## KHSe in P2_1/m
DFT-r2SCAN results
remark: doubtful: it relaxed to a cell whose proportions differ from the given one's by over 8%
transverse elastic wave velocity in the polycrystal: 1.573 km s⁻¹
Debye temperature from elastic wave velocities: 177.3 K

## CoPt2Pd in P4/mmm, spin spiral with a rotation angle of 90°
WC results
maximum local spin moment: 1.905 μB

## C18H12CuS12 in P-1
optB88-vdW results
electronic DOS in a window of about ±0.4 eV centered on the Fermi energy: 0.139 states/eV per atom

## MgV2Se4 in Fd-3m
DFT-PBEsol results
theoretical bandgap: 0.0 eV

## Ta3WO6 in R3
DFT-PBEsol results
formation energy from the elements: -2.0 eV atom⁻¹

## Co3Ga in Fm-3m
DFT-PBEsol results
Debye temperature from elastic wave velocities: 409.8 K

## SrMg2Au2Pb2 in R-3m
DFT-PBEsol results
electronic DOS in a window of about ±0.2 eV centered on the Fermi energy: 0.309 states/eV per atom

## HfTa3W4 in P4/mmm
BLYP results
electronic DOS in a window of about ±0.2 eV centered on the Fermi energy: 0.925 states/eV per atom